formula  symmetry  system  experimental value  functional  calculated bandgap energy [eV]
barium titanate  I4/m, tetragonal  (001) in-plane biaxial strain of -2%  BaTiO3 (P4mm): band gap = 3.3 eV (n-type)  LDA  2.49